Simulation summary

Calculations on CaZrO3 (R-3c) with WC yield a computed minimum direct band gap of 3.869 eV.
Measurements on unstrained SnS (orthorhombic) find a refractive index of 3.6 (single crystal, infrared, extrapolated to zero wavelength, excluding lattice and free-carrier parts, infrared reflection). Calculations on beta-SnS (Cmcm) (-1.6% uniaxial strain along [010]) with HSEsol yield a lowest photon energy hν with α ≥ 10 μm⁻¹ of 1.502 eV, a reflectance at 589 nm of 48.59 %, a n at 589 nm of 5.109, a 589 nm extinction coefficient of 1.561, a n at 193 nm of 1.368 and a 193 nm extinction coefficient of 2.197.
Calculations on CdPbSe₂ (Pmmn) with rev-vdW-DF2 (remark: doubtful: the gap is so narrow that the bands may be inverted) yield a harmonic average of the effective mass of holes over crystal directions of 0.221 m0.
As measured, LaVO3 (distorted perovskite) has an ordered moment of 1.3 μB (for V, 4.2 K, neutron diffraction). Calculations on lanthanum vanadite (C2/m) with hybrid DFT (HSE06) yield a computed minimum direct band gap of 2.568 eV and a largest on-site spin moment of 1.586 μB.
With optB88-vdW, we obtain for Al₅NiCu₄ (P4/mmm) a computed energy gap of 0.0 eV.
With N12, we obtain for PbCoLaN (P4/nmm) an enthalpy of formation of -0.3 eV/atom.
With HISS, we obtain for AlNi₁₂P₃ (P4/mmm) a computed energy gap of 0.0 eV.
Calculations on Hg5Sn3 (P4/mmm) with PET-OMat-S (machine-learned potential) yield a V/N of 26 A^3/atom.